{"compound": "hexagonal LiO (10-12) on a mullite-type Bi2Al4O9 (010) substrate", "method": "r2SCAN+rVV10 with HSE06 band edges", "valence band offset E_v(LiO) − E_v(Bi2Al4O9) [eV]": 0.40, "conduction band offset E_c(LiO) − E_c(Bi2Al4O9) [eV]": 0.90}
{"compound": "Pd2Ga/6H-SiC (0001)", "method": "r2SCAN with HSE06 band edges", "remark": "this method failed its lab check", "φ_Bn [eV]": 1.25, "φ_Bp [eV]": 1.65}
{"compound": "orthorhombic YF3 (101) deposited on cubic NiAl (111)", "method": "r2SCAN+rVV10", "remark": "an idealized interface; this method failed its lab check", "inverse interface capacitance with both electronic and lattice screening [m²/F]": 0.2, "additional equivalent oxide thickness (EOT) including ionic relaxation [Å]": 0.1}
{"compound": "rhombohedral NaHF2 (01-12) with an orthorhombic ScSi (001) overlayer", "method": "r2SCAN+rVV10 with HSE06 band edges", "remark": "this method failed a lab check: a barrier's change between two metals on one substrate", "φ_Bn [eV]": 1.18, "φ_Bp [eV]": 8.23}
{"compound": "c-BN (110) deposited on fcc Ni (110)", "method": "r2SCAN+rVV10", "remark": "this method missed its lab check", "bulk static dielectric constant of the film material along the film normal": 6.94, "bulk ε_∞ of the film material along the surface normal": 4.47}
{"compound": "orthorhombic YFeO3 (001) deposited on tetragonal MgF2 (100)", "method": "r2SCAN+rVV10", "work of separation (WoS) [J m⁻²]": 1.81, "smallest cross-interface atomic separation [Å]": 2.01, "interfacial dipole shift [eV]": -1.67}
{"compound": "CuAu(101) on Si3N4(10−10) (α-silicon nitride structure)", "method": "r2SCAN+rVV10", "interfacial separation [Å]": 1.92}
{"compound": "crystalline Hf3ZrN4/a-HfO2 interface, with 7 interfacial O atoms per nm²", "method": "r2SCAN with HSE06 band edges", "remark": "a learned potential made the glass; doubtful", "φ_Bp [eV]": 3.659}
{"compound": "Ti2Pd3/AlGaAs2 (001)", "method": "r2SCAN with HSE06 band edges", "remark": "this method failed its lab check", "φ_Bn [eV]": 0.98, "φ_Bp [eV]": 0.76}
{"compound": "HfSi2 on Si(001), with segregated Y", "method": "r2SCAN with HSE06 band edges", "remark": "this method failed its lab check", "φ_Bn [eV]": 0.31, "φ_Bp [eV]": 0.81}
{"compound": "MoSi2-type TaNi2 (001) deposited on cubic BaO (100)", "method": "r2SCAN+rVV10", "remark": "this method failed a lab check: work of separation", "work of separation (WoS) [J m⁻²]": 1.01}
{"compound": "ZnSTe (81.25% Te)/InP heterojunction grown on InP(110)", "method": "HSE06 + SOC", "remark": "this method failed a lab check: barrier for electrons", "conduction band offset E_c(InP) − E_c(ZnS0.1875Te0.8125) [eV]": -0.793}